Task: estimate the r²SCAN result for the NaAuO$_2$ (10-1) surface [C2/m, no. 12].
Answer: specific surface energy 0.3 J/m^2

Task: estimate the r²SCAN result for the Ir$_4$Zn$_3$Al (321) surface [Im-3m, no. 229].
Answer: specific surface energy 2.4 J/m^2